First-principles data

| Compound | Case | Theory | Remark | Result |
|---|---|---|---|---|
| 2×1-reconstructed Si(100) slab with both atoms of every dimer singly H-terminated | Cl atom (in Cl5Si2; bonded to Si; one of 5 alike) of the adsorbed product of the step Si-H* + Si2Cl6 → Si-Si(SiCl3)Cl2* + HCl (SiCl3 = trichlorosilyl), coverage 0.85 per nm² | r2SCAN ΔSCF on r2SCAN+rVV10 geometries | its lab check passed, but had no case like this; the product may have lower forms | core-level Cl 2p3/2 binding energy (from the vacuum level of the adsorbate-free surface, calibrated to one measured line) 204.91 eV |
| bare Ru(0001) | Cl atom (bonded to 3 Ru of the surface; one of 2 alike) of the adsorbed product of the step TiCl3* → TiCl2* + Cl* (earlier: TiCl4 dissociates at its bond to Cl), coverage 0.99 per nm² | PBEsol ΔSCF on r2SCAN+rVV10 geometries | its lab check passed, but had no case like this; the product may have lower forms | core-level Cl 2p3/2 binding energy (from the Fermi level, calibrated to one measured line) 198.98 eV |
| α-Al$_{2}$O$_{3}$ (0001) (hydroxylated, bridging OH: 15.3 nm⁻²) | Cl atom (bonded to In; accepting an H bond from O; one of 3 alike) of intact adsorbed InCl3, coverage 0.73 per nm² | r2SCAN ΔSCF on r2SCAN+rVV10 geometries | its lab check passed, but had no case like this | core-level Cl 2p3/2 binding energy (from the vacuum level of the adsorbate-free surface, calibrated to one measured line) 202.45 eV |
| amorphous HfO2 with 6.7 OH per nm² | Cl atom (in Cl5Si2; bonded to Si; one of 5 alike) of reacted Si2Cl6 (split into Cl5Si2 (on O) and Cl (with no bond to the surface)), coverage 0.84 per nm² | r2SCAN ΔSCF on r2SCAN+rVV10 geometries | its lab check passed, but had no case like this; one small patch, and a learned potential made the glass; other products may be lower | core-level Cl 2p3/2 binding energy (from the vacuum level of the adsorbate-free surface, calibrated to one measured line) 204.75 eV |